First-principles data

hexagonal sodium bismuthide (P63/mmc), metal: Na by r²SCAN+rVV10 => reduction limit against Na 0.00 V, capacity for Na of the first step of reduction 0 mAh/g, oxidation limit against Na 0.60 V, capacity for Na of the first step of oxidation 193 mAh/g